First-principles data

Compound  Symmetry  Case  Theory  Result
SiP  P-3m1  +2% biaxial strain in the (0001) plane  r²SCAN+D3(BJ)  strain energy 10.30 meV atom⁻¹; average of the two in-plane principal stresses (tension taken as positive) 3.982 GPa
K2AgSb  Cmcm  -0.75% uniaxial strain parallel to [100]  vdW-DF3-opt1  strain energy 0.281 meV atom⁻¹; tension-positive uniaxial stress -0.307 GPa
SiGe3O8  P-4  (001) biaxial strain, ε = -2.4%  r2SCAN  strain energy 1.987 meV atom⁻¹; average of the two in-plane principal stresses (tension taken as positive) -0.844 GPa
AgCuHgSnS4  I-4  (100) biaxial strain, ε = +1%  vdW-DF2  strain energy 0.596 meV atom⁻¹; average of the two in-plane principal stresses (tension taken as positive) 0.399 GPa